First-principles data

formula & symmetry & case & theory & remark & result \\
\hline
fcc Rh(111) after random deposition of 4.0 O atoms per nm² and a subsequent anneal & - & mean of 2 samples, 100 Å² surface cell & DFT-r2SCAN & not checked against measurements & share of surface-reflected electrons that conserve k∥ 0.29; probability of electron reflection into another band 0.49 \\
In-Zn-O in the amorphous phase (In:Zn at. ratio 1:3) & - & Zn atom (neighbours O at 1.94, 1.98 and 2.04 Å; nearest metal Zn at 2.82 Å; 1.9 Å from the defect) with the most spin in its sphere at an O vacancy (charge +1; the missing O was bonded to 1 In and 3 Zn; nearest metals Zn at 1.9 Å, Zn at 1.9 Å, Zn at 2.5 Å, In at 2.6 Å and In at 3.3 Å) & DFT-r2SCAN & a learned potential made the glass; it may ionize in a larger cell; this form is never the stable one in HSE06 & s contribution to the local spin moment in the PAW sphere 0.049 electrons; n_p↑ − n_p↓ within the atomic PAW sphere 0.043 electrons; d component of the site-projected spin magnetisation (PAW sphere) 0.002 electrons \\
the reaction SiO* → O* + Si* on Al/Sc-terminated Al3Sc(111) & - & - & rev-vdW-DF2 & this method missed its lab check & activation energy from the adsorbed reactant 0.11 eV; transition-state level on the energy profile, with the gas-phase reactant as zero -2.49 eV \\
Al atom inserted into amorphous WN & - & relaxed from the largest voids, mean over sites & RPBE on r2SCAN geometries & the same calculation in r2SCAN missed its lab check; a learned potential made the glass; other atoms move most in some hops; some hops don't start from their lowest state; single hops understate the barrier to diffusion & smallest single-jump activation barrier 1.28 eV; solution energy at the saddle point of the lowest-barrier hop, relative to bulk Al 0.88 eV \\
amorphous HfO2 with 6.7 OH per nm² & - & reaction O-H* + HfCp2Cl2 → O-Hf(C5H5)Cl2* + CpH (HfCp2Cl2 = dichlorobis(cyclopentadienyl)hafnium) at a full inhibitor layer of (dimethylamino)trimethylsilane (bound by SiMe3(NMe2) + H* → SiC3H9* + C2H7N; 2.5 per nm²), 1.19 nm² cell & r2SCAN+rVV10 & not checked against measurements; from a constrained structure, not a true saddle; one patch of a glass that a learned potential made & TS energy relative to separated reactants 2.03 eV; ΔE‡ (from the adsorbed state) 2.82 eV; ΔE‡ shift of the TS level by the inhibitor (inhibited − uninhibited, best site on each) 2.73 eV \\
gaseous InF3(PMe3) & - & name: trifluoro(trimethylphosphine)indium & ωB97X-D3(BJ) & - & Hirshfeld partial charge on indium 0.65 e; Hirshfeld charge per F atom -0.39 e; Hirshfeld charge on the trimethylphosphine ligand 0.51 e \\
α-cristobalite SiO2(101) surface with 4.9 single silanol groups per nm² & - & surface O atom (bonded to Si, and to Si of the adsorbate; level with the adsorbate-free surface's top heavy atom) beside the adsorbed product of the step O-SiMe2(NMe2)* + N2H4 → O-SiMe2(NHNH2)* + HNMe2 (earlier: SiMe2(NMe2)2 binds at O-H and loses NMe2 as HNMe2), coverage 0.61 per nm² & r2SCAN ΔSCF on r2SCAN+rVV10 geometries & its lab check passed, but had no case like this; the product may have lower forms & O 1s core-level binding energy (CLBE, from the surface's pre-adsorption vacuum level, aligned to one measured peak) 537.55 eV; O 1s CLS relative to the substrate component -0.43 eV; initial-state contribution to the O 1s core-level shift relative to the substrate peak -0.37 eV; final-state component of the O 1s CLS (referenced to the substrate line) -0.06 eV \\
gas-phase dissociation Ru(Me-amd)(CO) → Ru(Me-amd) + CO & - & Me-amd: N,N'-dimethylacetamidinato & PBE0-D3(BJ)//ωB97X-D3(BJ) & not checked against measurements; a ground state's spin is unsure & D_0 2.81 eV \\
wurtzite zinc oxide & - & Mn dopant on a Zn site, charge +1, spin 2, about Cs symmetry, nucleus: O with 1 Mn at 1.89 Å and 3 Zn at 2.00 to 2.06 Å, 1.89 Å from the atom with the most spin, mean of 2 alike & DD-PBE0 on HSE06 geometries & - & ¹⁷O Fermi contact term -6.41 MHz; b(¹⁷O) in A∥ = a + 2b 3.11 MHz; C_Q(¹⁷O) -1.80 MHz; integrated spin magnetization in the atom's Voronoi volume 0.053 electrons \\
CaF2-type cobalt disilicide & - & He in an interstitial position, in the lowest form on its migration path & DFT-PBEsol & not checked against measurements & relaxation volume ΔV_rel 3.4 Å³ \\
c-silicon & - & O–S defect pair (O(i)–S(Si)), charge 0, Cs symmetry, local vibrational mode: the 2nd highest of 2, mostly of atoms other than the defect's O and S & DFT-r2SCAN & - & isotopic shift in harmonic frequency when the defect's ¹⁶O is replaced by ¹⁸O -0.7 cm-1 \\
TiN & Fm-3m & in biaxial tension in (110), equal strains in the plane, free along its normal & RPBE & not checked against measurements; in r2SCAN an instability sets in before the peak & first-peak true stress of the perfect crystal in biaxial tension 53.2 GPa; engineering strain at the ideal biaxial strength 22 % \\
O vacancy in TiN(001)/a-HfO2/TiN(001) & - & 4.3 Å from the electrode's outer plane at interface 2, in the amorphous HfO2, at a site bonded to 3 Hf, 8.6×10¹³ per cm² & DFT-HSE06 & one site in one model & Bader electron transfer from the defect to the electrode 0.00; shortest distance across the vacancy, Hf-Hf 3.14 Å \\
amorphous In-Ga-Zn oxide (In:Ga:Zn = 1:4:1) & - & Ga atom (bonded to 4 O at 1.81 to 1.89 Å) (the higher in coupling of 2 such), defect-free, quenched sample 2 & LAK on r2SCAN geometries & such values missed their lab check; a learned potential made the glass & ⁷¹Ga NMR quadrupolar coupling parameter C_Q 13.3 MHz \\
SiH2I2 adsorbed on Ni/Si-terminated NiSi(111) precovered with 2.6 Si per nm² & - & 1.16 nm² cell & optB88-vdW//rev-vdW-DF2 & the same calculation in rev-vdW-DF2 missed its lab check on clean surfaces; an adsorbed state may be short-lived; it binds differently on the clean surface & change in adsorbate binding energy from the clean surface (positive = weakened, negative = strengthened) 0.03 eV \\
one Ru atom on free-standing graphene with a six-atom hole (one ring) whose 6 rim atoms each carry one F & - & - & rev-vdW-DF2 on r2SCAN+rVV10 geometries & not checked against measurements; a trap on the path costs more to leave; the highest hop lies on one face, not in the crossing & penetration barrier through the sheet from the landing site 1.14 eV \\
gas-phase dissociative ionization e⁻ + SeH(iPr) → Se(iPr)⁺ + H + 2 e⁻ & - & - & ωB97M-V//ωB97X-D3(BJ) & not checked against measurements & thermochemical threshold E_th(0 K) 11.71 eV \\
gas-phase formation of WO(C2H5)F3 and Zn(C2H5)F from WOF4 and Zn(C2H5)2 via ligand exchange & - & - & ωB97X-D3(BJ) & - & length of the newly formed W–C bond in the first product 2.11 Å; Mayer bond order (MBO) of the newly formed W–C bond in the first product 1.00; q_Hirshfeld(W) in product 1 0.90 e; new Zn–F bond length in the second product 1.76 Å; Mayer's bond order for the new zinc-fluorine bond in the second-listed product 0.79; partial atomic charge of zinc in the second product (Hirshfeld method) 0.56 e \\
zinc-blende BP & F-43m & Ta on B's site, neutral, 2 unpaired electrons, 1e20 defects/cm³ & r2SCAN + T-matrix and Boltzmann transport & this method missed its lab check; leaves out scattering by the defect's spin or reorientation & phononic thermal conductivity k_ph at 200 K 136 W/mK; phononic thermal conductivity k_ph at 400 K 87.3 W/mK; phononic thermal conductivity k_ph at 600 K 69.0 W/mK \\
gas-phase protolysis SiH3N(CH3)2 + CH3OH → SiH2(N(CH3)2)(OCH3) + H2 & - & - & PBE0-D3(BJ)//ωB97X-D3(BJ) & - & enthalpy of reaction at 298 K -96.8 kJ/mol \\
isolated Kr⁰–Sr⁰ atom pair & - & lowest electronic state found, head-on collision, by centre-of-mass energy & scalar-relativistic PBE0 & not checked against measurements & distance of closest approach r_0 at E = 1 eV 2.626 Å; distance of closest approach r_0 at E = 3 eV 2.258 Å; distance of closest approach r_0 at E = 10 eV 1.888 Å; distance of closest approach r_0 at E = 30 eV 1.551 Å; distance of closest approach r_0 at E = 100 eV 1.189 Å; distance of closest approach r_0 at E = 300 eV 0.889 Å \\
H–H bond breaking (H2* → 2 H*) on Ru(0001) at an acac precoverage of 1.9 per nm² & - & 1.59 nm² cell, acac: acetylacetonate & harmonic transition-state theory on RPBE//rev-vdW-DF2 & - & log₁₀(k_−1/s⁻¹), reverse step, per site with θ = 1 for each reacting adsorbate, T = 300 °C 8.5; log10(reaction probability per collision from the gas) at 300 °C, site blocking by the layer ignored -0.7 \\
surface reaction SiClF* → SiF* + Cl* on the Si-terminated MnP-type RhSi(011) surface (axes b < a < c) & - & - & optB88-vdW//rev-vdW-DF2 & the same calculation in rev-vdW-DF2 missed its lab check & activation energy from the adsorbed reactant 0.37 eV \\
In-Zn-O in the amorphous phase (In:Zn at. ratio 1:2) & - & O atom (neighbours Zn at 1.93 Å (which has 4 O), Zn at 2.00 Å (4 O), Zn at 2.17 Å (4 O), In at 2.23 Å (4 O); 2.59 Å from the defect) at interstitial H (charge -1; as H on metal; nearest metals Zn at 1.6 Å, In at 1.9 Å, Zn at 2.7 Å, Zn at 2.8 Å and Zn at 2.8 Å) & LAK on r2SCAN geometries & such values missed their lab check; a learned potential made the glass; the structure isn't a minimum in HSE06; usually not the lowest form at this charge & oxygen-17 quadrupolar coupling C_Q 1.05 MHz; asymmetry parameter η of the electric field gradient tensor 0.28 \\